Calculations on the Ti-S complex formed by replacing two Ru atoms with one Ti and one S in Ru [P6$_3$/mmc] (2.67 Å pair in a 96-site cell, parent sites 2.65 Å apart, 2 host atoms common to both first shells) with r2SCAN meta-GGA yield an excess relaxation volume of the pair over the two separated defects combined of 0.1 Å3, a maximum host-atom displacement of 0.07 Å, a q$_{Bader}$(Ti) of 1.43 e, a shortest Ti-Ru interatomic distance of 2.66 Å, an off-centre shift of titanium relative to its lattice site of 0.06 Å and a q$_{Bader}$(S) of -0.61 e. With r2SCAN meta-GGA, we obtain for the Cu-O complex (substitutional Cu and off-center substitutional O on two Ni sites) in Al1 Ni1 [Pm$\bar{3}$m] (CsCl prototype, 108 sites in the supercell, d = 4.39 Å, site distance 4.96 Å, common host neighbours: 1, 4 Al + 1 Ni around O) an excess relaxation volume of the pair over the two separated defects combined of 0.1 Å3, a maximum host-atom displacement of 0.29 Å, a q$_{Bader}$(Cu) of -1.39 e, a shortest Cu-Al interatomic distance of 2.49 Å, an off-centre shift of copper relative to its lattice site of 0.03 Å and a q$_{Bader}$(O) of -1.72 e.